Simulation summary

amorphous gallium zinc oxide with an atomic Ga:Zn ratio of 5:1, O atom (neighbours Ga at 1.78 Å (which has 4 O), Ga at 1.82 Å (4 O); 2.51 Å from the defect) at an O vacancy with two H 3.8 and 4.0 Å away (charge +1; as unbonded H and H on metal; the missing O was bonded to 3 Ga; the metals nearest to the vacant site are Ga at 1.7 Å, Ga at 2.1 Å, Ga at 2.5 Å, Ga at 3.0 Å and Ga at 3.4 Å) | HSE06 on r2SCAN geometries (remark: a learned potential made the glass; this form is never the stable one in HSE06) | contact hyperfine parameter for O-17 -8.2 MHz | principal ¹⁷O HFCC (smallest in magnitude) 4.1 MHz | ¹⁷O hyperfine coupling A_yy (intermediate-magnitude principal value) 4.6 MHz | ¹⁷O hyperfine tensor eigenvalue of greatest magnitude -33.2 MHz
amorphous In-Ga-Zn oxide (In:Ga:Zn = 1:1:4), O atom (neighbours Ga at 1.91 Å (which has 4 O), Zn at 2.03 Å (4 O), Zn at 2.10 Å (4 O), Zn at 2.11 Å (4 O); 4.36 Å from the defect) at an O vacancy holding one H (charge 0; as H on metal; the missing O was bonded to 1 In and 2 Zn; nearest metals Zn at 1.6 Å, In at 2.1 Å, In at 2.5 Å, Ga at 3.0 Å and Zn at 3.0 Å) | LAK on r2SCAN geometries (remark: not checked against measurements; a learned potential made the glass; this form is never the stable one in HSE06) | contact hyperfine parameter for O-17 -45.5 MHz | principal ¹⁷O HFCC (smallest in magnitude) -37.8 MHz | ¹⁷O hyperfine coupling A_yy (intermediate-magnitude principal value) -38.2 MHz | ¹⁷O hyperfine tensor eigenvalue of greatest magnitude -60.5 MHz
amorphous indium gallium oxide with an atomic In:Ga ratio of 1:5, O atom (neighbours Ga at 1.80 Å (which has 4 O), Ga at 1.98 Å (5 O), In at 2.19 Å (4 O); 2.37 Å from the defect) at an O vacancy with one H 2.8 Å away (charge 0; as H on metal; the missing O was bonded to 1 In and 2 Ga; the metals nearest to the vacant site are Ga at 2.1 Å, In at 2.2 Å, Ga at 2.6 Å, In at 2.8 Å and Ga at 3.2 Å) | HSE06 on r2SCAN geometries (remark: not checked against measurements; a learned potential made the glass; this form is never the stable one in HSE06) | contact hyperfine parameter for O-17 -37.5 MHz | principal ¹⁷O HFCC (smallest in magnitude) -25.1 MHz | ¹⁷O hyperfine coupling A_yy (intermediate-magnitude principal value) -25.2 MHz | ¹⁷O hyperfine tensor eigenvalue of greatest magnitude -62.2 MHz